* Zr6AlGaSe2 (space group Amm2): r2SCAN meta-GGA mean nearest-neighbour (NN) distance of gallium for a coordination number of 10 3.018 Å